{"compound": "gas-phase ion-pair formation e⁻ + GaMe2(iPr-amd) → GaMe(iPr-amd)⁺ + CH3⁻ + e⁻", "system": "iPr-amd: N,N'-diisopropylacetamidinato", "method": "PBE0-D3(BJ)//ωB97X-D3(BJ)", "remark": "not checked against measurements", "thermochemical threshold energy at 0 K [eV]": 8.29}
{"compound": "gas-phase dissociative electron attachment e⁻ + ZrCl2(OMe)2 → ZrCl(OMe)2 + Cl⁻", "method": "CCSD(T)//ωB97X-D3(BJ)", "remark": "not checked against measurements", "thermochemical threshold energy at 0 K [eV]": 1.57}